Calculated properties

DFT-r2SCAN predicts that As substituting for Si at the coincidence interface of C54 TiSi2(001) with Ti-terminated TiN(111) (most stable site, one solute atom per 1.38 nm², matched at 7:19 surface cells, rotated by 4.2°, TiN strained by -3.1% and -3.6%, with a the shortest axis and c the longest) (remark: an idealized interface, with no sites tried inside the TiN; may not be fully relaxed; the host has moments that may be an artifact; the interface was relaxed in a higher electronic state) has a nearest Ti neighbour distance from the As solute of 2.45 angstrom, a nearest Si neighbour distance from the As solute of 2.48 angstrom, a net atomic charge of the As solute (Bader) of -1.19 e and a volume of the Voronoi polyhedron around the As solute of 14.8 Å^3.
DFT-r2SCAN gives As-for-Si substitution at the (101) twin interface in TiSi2 with the C54 structure (most stable site, one solute atom per 0.80 nm², with a the shortest axis and c the longest) a nearest Ti neighbour distance from the As solute of 2.52 angstrom, a nearest Si neighbour distance from the As solute of 2.59 angstrom, a net atomic charge of the As solute (Bader) of -1.00 e and a volume of the Voronoi polyhedron around the As solute of 14.2 Å^3.
DFT-r2SCAN gives As substituting for Si at the coincidence interface of C54 TiSi2(001) with Ru(0001) (most stable site, one solute atom per 0.79 nm², matched at 1:3 surface cells, rotated by 29.9°, Ru strained by 2% and 1.4%, with a the shortest axis and c the longest) (remark: an idealized interface, with no sites tried inside the Ru) a nearest Ti neighbour distance from the As solute of 2.52 angstrom, a nearest Si neighbour distance from the As solute of 2.58 angstrom, a net atomic charge of the As solute (Bader) of -0.96 e and a volume of the Voronoi polyhedron around the As solute of 14.6 Å^3.